DFT results

crystal; symmetry; method; remark; result
MgZn4O5; Imm2; PBEsol; doubtful; orientationally averaged effective hole mass (harmonic average) 0.571 m_e
GeHfO4; No. 65; revPBE; -; "orientationally averaged effective hole mass (harmonic average) 1.779 m_e; polycrystalline shear modulus in the Voigt-Reuss-Hill approximation 101.8 GPa; Young's modulus E in the Hill approximation 259.1 GPa; ν_VRH 0.273; longitudinal wave velocity of the polycrystalline aggregate 6.595 km/s"